VSSe [P3m1], on the lattice of HfSSe by AM05 → computed band gap 0.00 eV
GeSi3C3Sn [Cm] by HSE12s → computed band gap 0.53 eV
InAlAsSb [R3m] by HISS → computed band gap 0.69 eV
N1 O5 V1 [P4/nmm] by GW (G0W0 from HSE06) → computed band gap 3.49 eV
Ga1 In1 S2 Se1 [Cmc21], -2.25% uniaxial deformation along [010], cell otherwise fixed by r²SCAN+rVV10 → computed band gap 1.86 eV
KCa2TaO5 [Immm] by r²SCAN+D3(BJ)-ATM → computed band gap 3.69 eV
ScInAuAl [Pmmm], on the lattice of ScInGaAl by revTPSS → computed band gap 0.00 eV
Br4 C6 O6 Ru2 [C2/m] by DSH → computed band gap 5.31 eV
Mg6 O8 Ti1 [Fm-3m], uniaxial strain ε = +1.5% along [001] by HSE → computed band gap 5.53 eV
InGa2SbAs2 [Cm] by r²SCAN → computed band gap 0.25 eV
Ba3 Mg2 [P-3m1] by rSCAN → computed band gap 0.00 eV
As2 Ca4 H1 I1 [R-3m] by LDA → computed band gap 1.41 eV